DFT results

LaIrSn5 (P4/mmm)
functional: DFT (r2SCAN)
interband ε2 (3 eV): 18
interband ε2 (5 eV): 7.5

Ag$_4$Cl$_5$ (P-1, #2)
functional: r2SCAN+rVV10
interband ε2 (3 eV): 0.22
interband ε2 (5 eV): 2.7

Ni3AgZn4 (R-3m)
functional: DFT (r2SCAN)
interband ε2 (3 eV): 11
interband ε2 (5 eV): 5.0

EuAgSeF (P4/nmm, #129)
functional: DFT (r2SCAN)
interband ε2 (3 eV): 1.9
interband ε2 (5 eV): 7.4

LaPd4Ag2 (I4/mmm)
functional: DFT (r2SCAN)
interband ε2 (3 eV): 15
interband ε2 (5 eV): 6.6

Pd$_4$Ag$_3$Sn (I4/mmm, #139)
functional: DFT (r2SCAN)
interband ε2 (3 eV): 8.8
interband ε2 (5 eV): 4.7

Ca3IrAg2 (Cmmm)
functional: DFT (r2SCAN)
interband ε2 (3 eV): 5.4
interband ε2 (5 eV): 4.6

D019 Mn$_3$Ga
functional: DFT (r2SCAN)
interband ε2 (3 eV): 15
interband ε2 (5 eV): 9.0

Ti$_4$AuC$_2$Bi (P-6m2, #187)
functional: DFT (r2SCAN)
interband ε2 (0.5 eV): 111
interband ε2 (0.75 eV): 59
interband ε2 (1 eV): 35
interband ε2 (1.25 eV): 29
interband ε2 (1.5 eV): 23
interband ε2 (2 eV): 18

Au$_2$CuAl (Cm, #8)
functional: DFT (r2SCAN)
interband ε2 (0.5 eV): 31
interband ε2 (0.75 eV): 27
interband ε2 (1 eV): 25
interband ε2 (1.25 eV): 24
interband ε2 (1.5 eV): 24
interband ε2 (2 eV): 13

NbRhZn2 (F-43m)
functional: DFT (r2SCAN)
interband ε2 (0.5 eV): 0.16
interband ε2 (0.75 eV): 8.4
interband ε2 (1 eV): 20
interband ε2 (1.25 eV): 20
interband ε2 (1.5 eV): 26
interband ε2 (2 eV): 53

Sc$_2$CuAl$_3$ (Pmm2, #25)
functional: DFT (r2SCAN)
interband ε2 (3 eV): 12
interband ε2 (5 eV): 11

Y$_3$Mg$_3$RhGa$_2$ (P-62m, #189)
functional: DFT (r2SCAN)
interband ε2 (0.5 eV): 53
interband ε2 (0.75 eV): 30
interband ε2 (1 eV): 31
interband ε2 (1.25 eV): 26
interband ε2 (1.5 eV): 17
interband ε2 (2 eV): 22

Ti$_2$Ni$_3$Ir$_3$ (Pmmm, #47)
functional: DFT (r2SCAN)
interband ε2 (3 eV): 30
interband ε2 (5 eV): 8.0

RhO2 (Pa-3)
functional: DFT (r2SCAN)
interband ε2 (0.5 eV): 28
interband ε2 (0.75 eV): 16
interband ε2 (1 eV): 17
interband ε2 (1.25 eV): 16
interband ε2 (1.5 eV): 10
interband ε2 (2 eV): 5.9

BaAu$_4$Ga$_4$ (P4$_2$/nmc, #137)
functional: DFT (r2SCAN)
interband ε2 (3 eV): 11
interband ε2 (5 eV): 4.2

SrPd$_4$Zn$_2$Al (R-3m, #166)
functional: DFT (r2SCAN)
interband ε2 (0.5 eV): 59
interband ε2 (0.75 eV): 39
interband ε2 (1 eV): 37
interband ε2 (1.25 eV): 16
interband ε2 (1.5 eV): 12
interband ε2 (2 eV): 10

Sr$_2$Cu$_4$SnAs$_3$ (P-4m2, #115)
functional: DFT (r2SCAN)
interband ε2 (3 eV): 13
interband ε2 (5 eV): 7.6

Ba$_2$Pt$_6$BSb (R-3m, #166)
functional: DFT (r2SCAN)
interband ε2 (0.5 eV): 84
interband ε2 (0.75 eV): 37
interband ε2 (1 eV): 32
interband ε2 (1.25 eV): 31
interband ε2 (1.5 eV): 22
interband ε2 (2 eV): 18

MnAl$_2$AsO$_8$ (Cmmm, #65)
functional: r2SCAN+U
interband ε2 (0.5 eV): 7.4
interband ε2 (0.75 eV): 4.0
interband ε2 (1 eV): 2.1
interband ε2 (1.25 eV): 0.83
interband ε2 (1.5 eV): 0.29
interband ε2 (2 eV): 0.54

SrCa$_2$In$_2$Ge (Cmcm, #63)
functional: DFT (r2SCAN)
interband ε2 (3 eV): 10
interband ε2 (5 eV): 5.7

Mg$_2$Pd$_3$Ga$_2$ (C2/m, #12)
functional: DFT (r2SCAN)
interband ε2 (3 eV): 8.0
interband ε2 (5 eV): 6.7

Mn$_2$FePt (I-4m2, #119)
functional: DFT (r2SCAN)
interband ε2 (0.5 eV): 16
interband ε2 (0.75 eV): 25
interband ε2 (1 eV): 30
interband ε2 (1.25 eV): 27
interband ε2 (1.5 eV): 23
interband ε2 (2 eV): 23

Ta$_3$FeB$_7$ (Cmcm, #63)
functional: DFT (r2SCAN)
interband ε2 (0.5 eV): 83
interband ε2 (0.75 eV): 70
interband ε2 (1 eV): 61
interband ε2 (1.25 eV): 47
interband ε2 (1.5 eV): 38
interband ε2 (2 eV): 26

DySb (Pm-3m, #221)
functional: r2SCAN+rVV10
interband ε2 (3 eV): 14
interband ε2 (5 eV): 7.7

YbTi$_2$Al$_{20}$ (Fd-3m, #227)
functional: DFT (r2SCAN)
interband ε2 (3 eV): 17
interband ε2 (5 eV): 7.2

MgAu$_5$Zn (P4/mmm, #123)
functional: DFT (r2SCAN)
interband ε2 (0.5 eV): 101
interband ε2 (0.75 eV): 51
interband ε2 (1 eV): 30
interband ε2 (1.25 eV): 21
interband ε2 (1.5 eV): 15
interband ε2 (2 eV): 6.0

TiZnInGa (Pmmm, #47)
functional: DFT (r2SCAN)
interband ε2 (0.5 eV): 13
interband ε2 (0.75 eV): 13
interband ε2 (1 eV): 14
interband ε2 (1.25 eV): 15
interband ε2 (1.5 eV): 19
interband ε2 (2 eV): 27

Sc2CrCo3 (P63/mmc)
functional: DFT (r2SCAN)
interband ε2 (3 eV): 15
interband ε2 (5 eV): 7.8

Zr$_3$PdPt$_2$Zn$_2$In (Amm2, #38)
functional: DFT (r2SCAN)
interband ε2 (3 eV): 13
interband ε2 (5 eV): 9.9

Sr$_2$Ca$_2$In$_2$N (I4$_1$/amd, #141)
functional: DFT (r2SCAN)
interband ε2 (3 eV): 11
interband ε2 (5 eV): 4.4

Au$_8$Sn$_2$Ge (C2/m, #12)
functional: DFT (r2SCAN)
interband ε2 (3 eV): 8.9
interband ε2 (5 eV): 5.2